At the r2SCAN+SOC level, the (10-10) surface of BaRhPt2Ga4 [R-3m] (3.7 Å film) (remark: doubtful: it includes the strain energy of another functional's geometry) shows a surface energy σ of 1.14 J m⁻².